formula & symmetry & case & theory & remark & result \\
\hline
AgCdAlTe3 & Cm & (001) in-plane biaxial strain of +0.8% & PBEsol & - & strain energy per atom 0.665 meV per atom; avg. in-plane stress (+ = tension) 0.456 GPa \\
ordered Mg0.5Zn0.5Se & Aem2 & - & MS2 & doubtful: it includes the strain energy of another functional's geometry & ΔHf -1.00 eV per atom \\
C10H10Br2N2 & P-1 & - & r2SCAN+D3(BJ) & - & lowest optical-branch frequency at the BZ center (negative for an imaginary mode) 18.37 1/cm \\
MnFe2PdCo2 & P4mm & - & HSE06 & - & magnetic moment per atom 2.48 μ_B/atom \\
TaOsAgO6 & P312 & -1% biaxial strain in the (0001) plane & PBEsol & - & calculated band gap Eg 0.00 eV \\
Zr2WRu3Si3 & Amm2 & (001) in-plane biaxial strain of -3% & PBEsol & - & calculated band gap Eg 0.00 eV \\
Pb3Sc2O6 & I4/mmm & - & HSE06 & - & calculated band gap Eg 2.21 eV \\
CoIrPt2Cu2 & C2/m & - & r²SCAN & doubtful: it includes the strain energy of another functional's geometry & ΔHf -0.03 eV per atom \\
Cs4SrCaMg2Bi4 & P1 & - & r²SCAN & - & volume per atom 43.3 Å3/atom \\
CdPbAsSb & I212121 & - & HSE06 & - & calculated band gap Eg 0.00 eV \\
Mo3Pt5 & Pmm2 & +3.6% uniaxial strain along [100], other dimensions held & PBEsol & - & density of states N(E) averaged over approximately EF ± 0.2 eV 0.908 states/eV per atom; strain energy per atom 23.30 meV per atom; σ_uniaxial (tensile > 0) 13.19 GPa \\
C20Cl14N4 & P-1 & at 3 GPa & HSE12 & - & calculated smallest direct gap 2.306 eV \\
YLiO2 & P63/mmc & - & PBEsol & without LO-TO splitting & highest optical phonon frequency at Γ 891 1/cm \\
ZrV2S & Cmcm & on the lattice of ZrTi2S & r2SCAN+SOC & - & density of states N(E) averaged over approximately EF ± 0.2 eV 0.564 states/eV per atom \\
Sc4PtNi2Al & R-3m & (0001) in-plane biaxial strain of -0.5% & SG4 & - & volume per atom 16.8 Å3/atom \\
body-centered cubic Ar & - & 2 GPa & HSE06+D3 & - & volume per atom 31.3 Å3/atom \\
Cd2Sn3O8 & C2/m & - & SevenNet-l3i5 (machine-learned potential) & without LO-TO splitting & highest optical phonon frequency at Γ 613 1/cm \\
C5FeO5 & C2/c & at 4.5 GPa & rMGGAC & - & calculated smallest direct gap 3.714 eV \\
K2In2S3Te & C2 & (010) in-plane biaxial strain of +2% & HSE06 & - & a 12.09 Å; b-axis lattice constant 7.116 Å; unit-cell parameter c 7.579 Å; density 3.312 g/cm3; mean NN distance 2.678 Å; shortest bond length from Te to its first coordination sphere 2.815 Å \\
MnNiGe & P63/mmc & - & r²SCAN & - & density of states N(E) averaged over approximately EF ± 0.2 eV 0.539 states/eV per atom; near-EF spin polarization -32.40 %; largest on-site spin moment 3.839 μ_B \\
Pb3Ni2S5 & Cmmm & - & rev-vdW-DF2 & - & density of states N(E) averaged over approximately EF ± 0.2 eV 0.619 states/eV per atom \\
Sc4NiPt3Cu4Sn4 & P-43m & +3% (001) biaxial strain, out-of-plane dimension fixed & PBEsol & - & density of states N(E) averaged over approximately EF ± 0.4 eV 0.388 states/eV per atom; avg. in-plane stress (+ = tension) 7.009 GPa \\
Se2Te & C2 & - & LDA & - & CBM effective mass 0.11 m_0 \\
Na2InBiI6 & R3 & (0001) in-plane biaxial strain of +1% & GLLB-SC & - & CBM effective mass 0.96 m_0 \\